Computed values

We ran hybrid DFT (HSE06) on Sn on Ga's site with added H near the interface of amorphous SiO2 on β-Ga2O3(-201) (β-Ga2O3, 2.6 Å from interface 1) (remark: one site in one model; a metastable level; includes a wider rearrangement of the stack; its depth differs with its charge; this method missed its lab check) and found that its charge transition level (CTL) +1/0 with the β-Ga2O3 VBM set to zero is 3.58 eV.